First-principles data

Q: What does PBE give for the barium tin lead oxide Ba2SnPbO6 (space group Fm-3m) (remark: doubtful: it includes the strain energy of another functional's geometry)?
A: The mixing energy relative to BaSnO3 and BaPbO3 in the Pm-3m structure is 2.866 meV atom⁻¹.